Calculated properties

With HSE06@PBE, we obtain for aluminium tantalate [I4$_{1}$md] a calculated band gap of 4.58 eV.

In experiments on bulk SiO2 (quartz, P3121), the band gap is 9.0 eV (approximate). Calculations on the (0001) surface of quartz (silicon dioxide) [P3$_{2}$21] (9.1 Å film) with rSCAN yield a calculated band gap of 4.27 eV.

With WC, we obtain for YInN$_{2}$ [P4/mmm] a calculated band gap of 0.00 eV.

Experiment gives bulk HgTe (F-43m) a band gap of 0.0 eV (300 K). With GGA-PBEsol, we obtain for mercuric telluride(110) surface [F$\bar{4}$3m] (14.0 Å film) a calculated band gap of 0.28 eV.

With PBE0, we obtain for La$_{3}$ScGa$_{2}$Te$_{9}$ [P31m] a calculated band gap of 1.96 eV.

With LDA, we obtain for Co4HfZrGe4 [Cmmm] a calculated band gap of 0.00 eV.

In experiments on SiHfO4 (amorphous), the band gap is 6.0 eV. Calculations on SiHfO4 [P4/nbm] with GGA-PBE yield a calculated band gap of 4.24 eV.

With HSE03, we obtain for ordered GeS$_{0.5}$Te$_{0.5}$(010) surface [Cm] (4.0 Å film) a calculated band gap of 1.48 eV.

Calculations on ordered Mg$_{0.5}$Zn$_{0.5}$Se [P3m1] with HSE06@PBE yield a calculated band gap of 2.66 eV.

Calculations on Cd$_{2}$HgS$_{2}$Te(11$\bar{2}$0) surface [P3m1] (8.6 Å film) with GGA-PBE yield a calculated band gap of 1.27 eV.

With r2SCANh, we obtain for Sc3AlGaN5 [Cmcm] a calculated band gap of 1.40 eV.

In experiments on NaCl (Fm-3m), the band gap is 9.1 eV. Calculations on table salt with r²SCAN yield a calculated band gap of 6.02 eV.